compound & functional & incremental adsorption energy per atom for the last O atoms [eV] & integral adsorption energy per O atom [eV] \\
\hline
oxygen on Mo_ML/W(110) exposed to 3 L O₂ at 350 K & r2SCAN (VASP) & -4.48 & -4.41 \\
O_ads on Rh(111) (O₂ dose 30 L, dosing temperature 200 K) & BEEF-vdW (VASP, hop ceiling: 0.03) & -1.22 & -1.67 \\
oxygen on Pt_ML/Ru(0001) exposed to 1 L O₂ at 700 K & r2SCAN (VASP) & -0.43 & -0.37 \\
oxygen on Co(0001), after 50 L of O2 at 300 K & r2SCAN (VASP, hop ceiling: 0.1) & -1.60 & -2.56 \\